Calculated properties

Task: estimate the optB88-vdW on rev-vdW-DF2 geometries result for an ordered monolayer of the phosphonic acid C8H19O3P (R-PO(OH)2 → RPO3H* + ½ H2, R = octyl) on pristine Co(0001) (4.76 molecules/nm², 1 per cell) (remark: this kind of calculation missed its lab check; such changes were mostly too negative; noisy by about 0.05 eV).
Answer: Φ_coated − Φ_uncoated -1.66 eV

Task: estimate the rev-vdW-DF2 result for an ordered monolayer of the phosphonic acid C8H19O3P (R-PO(OH)2 → RPO3* + H2, R = octyl) on pristine TiN(100) (3.2 molecules/nm², 2 per cell) (remark: this kind of calculation missed its lab check; such changes were mostly too negative).
Answer: Φ_coated − Φ_uncoated 0.73 eV

Task: estimate the optB88-vdW on rev-vdW-DF2 geometries result for an ordered monolayer of the amine C6H7N (R-NH2 → RNH2*, R = phenyl) on bare Ru(0001) (3.17 molecules per nm², 1 per cell) (remark: this kind of calculation missed its lab check; such changes were mostly too negative; noisy by about 0.05 eV).
Answer: Φ_coated − Φ_uncoated -2.05 eV

Q: What does rev-vdW-DF2 give for an ordered monolayer of the thiol C12H26S (R-SH → RS* + H*, R = dodecyl, H* on a surface anion) on clean monoclinic HfO2(001) (3.79 molecules/nm², 1 per cell) (remark: this kind of calculation missed its lab check; such changes were mostly too negative)?
A: The work function shift ΔΦ on coating (vacuum-level step, excluding band bending) is -1.23 eV.

Q: What does r2SCAN+rVV10 on rev-vdW-DF2 geometries give for an ordered monolayer of the carboxylic acid C11H5F17O2 (R-COOH → RCOO* + H*, R = 1H,1H,2H,2H-perfluorodecyl, H* on a surface anion) on clean monoclinic ZrO2(-111) (2.25 molecules/nm², 1 per cell) (remark: this kind of calculation missed its lab check; such changes were mostly too negative)?
A: The work function shift ΔΦ on coating (vacuum-level step, excluding band bending) is 0.13 eV.

Q: What does optB88-vdW on rev-vdW-DF2 geometries give for an ordered monolayer of the sulfonic acid C12H26O3S (R-SO3H → RSO3* + ½ H2, R = dodecyl) on pristine Cu(100) (4.51 molecules/nm², 2 per cell) (remark: this kind of calculation missed its lab check; such changes were mostly too negative; noisy by about 0.05 eV)?
A: The Φ_coated − Φ_uncoated is -1.18 eV.

Task: estimate the optB88-vdW on rev-vdW-DF2 geometries result for an ordered monolayer of the thiol C10H5F17S (R-SH → RS* + ½ H2, R = 1H,1H,2H,2H-perfluorodecyl) on pristine W(110) (2.83 molecules/nm², 1 per cell) (remark: this kind of calculation missed its lab check; such changes were mostly too negative; noisy by about 0.05 eV).
Answer: Φ_coated − Φ_uncoated -0.07 eV

Q: What does optB88-vdW on rev-vdW-DF2 geometries give for an ordered monolayer of the phosphonic acid C6H7O3P (R-PO(OH)2 → RPO3H* + H*, R = phenyl, H* on a surface anion) on pristine Cu2O(111) (4.84 molecules/nm², 3 per cell) (remark: this kind of calculation missed its lab check; such changes were mostly too negative; a non-stoichiometric surface may be more stable; not every molecule is bonded to the surface; protons moved, so the layer isn't quite the equation's product; includes a rearrangement of the surface)?
A: The work function shift ΔΦ on coating (vacuum-level step, excluding band bending) is -1.50 eV.

Task: estimate the rev-vdW-DF2 result for an ordered monolayer of the alkene C20H40 (Ge-H* + R-CH=CH2 → Ge-CH2CH2R*, R = octadecyl) on (2×1)-reconstructed Ge(100) surface with each dimer atom capped by a single H (3.13 molecules/nm², 1 per cell) (remark: this kind of calculation missed its lab check; such changes were mostly too negative).
Answer: work function shift ΔΦ on coating (vacuum-level step, excluding band bending) -0.68 eV

Q: What does r2SCAN+rVV10 on rev-vdW-DF2 geometries give for an ordered monolayer of the phosphonic acid C18H39O3P (R-PO(OH)2 → RPO3H* + H*, R = octadecyl, H* on a surface anion) on bare anatase TiO2(101) (5.17 molecules per nm², 2 per cell) (remark: this kind of calculation missed its lab check; such changes were mostly too negative; protons moved, so the layer isn't quite the equation's product)?
A: The work function shift ΔΦ on coating (vacuum-level step, excluding band bending) is -1.42 eV.

Q: What does rev-vdW-DF2 give for an ordered monolayer of the aminosilane C12H29NSi (O-H* + R-SiMe2(NMe2) → O-SiMe2R* + HNMe2, R = octyl) on hydroxylated α-Al2O3(0001) surface with 15.3 bridging OH groups per nm² (3.41 molecules/nm², 2 per cell) (remark: this kind of calculation missed its lab check; such changes were mostly too negative)?
A: The work function shift ΔΦ on coating (vacuum-level step, excluding band bending) is 0.49 eV.

Q: What does r2SCAN+rVV10 on rev-vdW-DF2 geometries give for an ordered monolayer of the carboxylic acid C5H10O2 (R-COOH → RCOO* + ½ H2, R = butyl) on pristine Ta(110) (5.21 molecules/nm², 2 per cell) (remark: this kind of calculation missed its lab check; such changes were mostly too negative; a carboxylate has bent over, and binds through its carbon too)?
A: The Φ_coated − Φ_uncoated is -2.46 eV.

Task: estimate the optB88-vdW on rev-vdW-DF2 geometries result for an ordered monolayer of the phosphonic acid C12H27O3P (R-PO(OH)2 → RPO3H* + H*, R = dodecyl, H* on a surface anion) on bare wurtzite ZnO(10-10) (2.39 molecules/nm², 2 per cell) (remark: this kind of calculation missed its lab check; such changes were mostly too negative).
Answer: work function shift ΔΦ on coating (vacuum-level step, excluding band bending) -0.46 eV

Q: What does optB88-vdW on rev-vdW-DF2 geometries give for an ordered monolayer of the alkene C8H8 (Si-H* + R-CH=CH2 → Si-CH2CH2R*, R = phenyl) on Si(100)-(2×1), with one H on each dimer atom (3.38 molecules per nm², 2 per cell) (remark: this kind of calculation missed its lab check; such changes were mostly too negative)?
A: The work function shift ΔΦ on coating (vacuum-level step, excluding band bending) is -0.48 eV.

Q: What does r2SCAN+rVV10 on rev-vdW-DF2 geometries give for an ordered monolayer of the alkyne C10H18 (R-C≡CH → RCC* + ½ H2, R = octyl) on pristine Au(111) (4.58 molecules/nm², 1 per cell) (remark: this kind of calculation missed its lab check; such changes were mostly too negative; without the herringbone reconstruction)?
A: The Φ_coated − Φ_uncoated is -2.16 eV.

Task: estimate the BEEF-vdW on rev-vdW-DF2 geometries result for an ordered monolayer of the phosphonic acid C18H39O3P (R-PO(OH)2 → RPO3H* + H*, R = octadecyl, H* on a surface anion) on clean monoclinic WO3(001) (3.69 molecules/nm², 2 per cell) (remark: this kind of calculation missed its lab check; such changes were mostly too negative; protons moved, so the layer isn't quite the equation's product).
Answer: work function shift ΔΦ on coating (vacuum-level step, excluding band bending) -2.00 eV

Task: estimate the BEEF-vdW on rev-vdW-DF2 geometries result for an ordered monolayer of the silanetriol C11H26O3Si (O-H* + R-Si(OH)3 → O-Si(OH)2R* + H2O, R = undecyl) on β-Si3N4(0001) with OH at 6.0 × 10¹⁴ cm⁻² and NH at 6.0 × 10¹⁴ cm⁻² (4 molecules/nm², 2 per cell) (remark: this kind of calculation missed its lab check; such changes were mostly too negative; the silanes aren't cross-linked).
Answer: work function shift ΔΦ on coating (vacuum-level step, excluding band bending) -1.62 eV

Q: What does optB88-vdW on rev-vdW-DF2 geometries give for an ordered monolayer of the thiol C12H23F3S (R-SH → RS* + ½ H2, R = 12,12,12-trifluorododecyl) on bare Mo(110) (4.09 molecules per nm², 2 per cell) (remark: this kind of calculation missed its lab check; such changes were mostly too negative; noisy by about 0.05 eV)?
A: The Φ_coated − Φ_uncoated is -0.58 eV.

Q: What does optB88-vdW on rev-vdW-DF2 geometries give for an ordered monolayer of the silanetriol C11H26O4Si (O-H* + R-Si(OH)3 → O-Si(OH)2R* + H2O, R = 11-hydroxyundecyl) on OH-terminated α-cristobalite SiO2(101) (single silanols, 4.9 nm⁻²) (4.9 molecules/nm², 2 per cell) (remark: this kind of calculation missed its lab check; such changes were mostly too negative; the silanes aren't cross-linked)?
A: The work function shift ΔΦ on coating (vacuum-level step, excluding band bending) is 1.10 eV.